First-principles data

GGA-PBEsol gives the gold boride AuB3 in P-6m2, no. 187 (in the unit cell of IrB3) a resistivity ρ at 300 K of 8.5 μΩ-cm. GGA-PBEsol predicts that MgCu2GeTe4 in I-42m (+1.5% biaxial strain in the (001) plane) has a volume per atom of 28.1 A^3/atom. r²SCAN predicts that HfRhNiCu intermetallic in Pmmm, no. 47 ((001) biaxial strain, ε = +1.6%) has a lowest optical-branch frequency at the BZ center (negative for an imaginary mode) of 128.9 cm^-1. GGA-PBEsol gives LiBeBi in P63mc (remark: doubtful) an average ε∞ of 17.09, a lattice thermal conductivity κ⊥ (normal to c) at 300 K of 5.700 W m⁻¹ K⁻¹ and a zero-frequency electronic refractive index (directional average) of 4.133. rVV10 gives Sr2H4SeS3 in Cm, no. 8 (under uniaxial strain of -3% in the [001] direction) a strain energy per atom of 1.094 meV/atom and an applied uniaxial stress (σ > 0 for tension) of -0.475 GPa. rVV10 predicts that Ge2TiNbO6 in R3 has a lowest optical-branch frequency at the BZ center (negative for an imaginary mode) of 87.73 cm^-1. GGA-PBEsol predicts that BaAl2O4 in P6322 (+1.5% uniaxial strain along [0001]) has a lowest optical-branch frequency at the BZ center (negative for an imaginary mode) of 47.08 cm^-1. PBEsol+DMFT gives the magnesium vanadium oxide MgVO2 in C2/m, no. 12 (under uniaxial strain of +1% in the [100] direction) a calculated E_gap of 2.82 eV. MACE-MPA-0 (machine-learned potential) predicts that the sodium lithium telluride NaLi3Te2 in P-4m2, no. 115 has a volume per atom of 25.9 A^3/atom. r²SCAN gives the rubidium calcium thorium oxide Rb2CaThO4 in P2/m, no. 10 ((010) biaxial strain, ε = +3.6%) a volume per atom of 19.5 A^3/atom. r²SCAN+D3(BJ) predicts that the zirconium sulfide ZrS3 in P21/m, no. 11 ([100] axis strained by +2.25%, remaining dimensions unchanged) (remark: without LO-TO splitting) has an ω_max(Γ) of 544 cm^-1. Measurements on unstrained ZrS3 (P21/m) find a highest zone-centre phonon of 527 cm⁻¹ (298 K, Ag mode, Raman). OFR2 predicts that MgCd2WO6 in R3 (at 10 GPa) has a volume per atom of 10.9 A^3/atom.